a rearranged bare (010)-oriented beta-Ga2O3 surface that has adsorbed 10.2 × 10¹⁴ HCl molecules/cm² (in-plane supercell area: 1.37 nm2) was studied in r²SCAN+rVV10 (remark: a rebuilt layer, which a real surface needn't reach; from a provisional projection), where its arithmetic mean of the Cl-Ga ICOHP over added Cl atoms bonded to 1 Ga equals -6.50 eV and its mean ICOBI per Cl–Ga bond, added Cl with 1 Ga neighbors equals 0.82.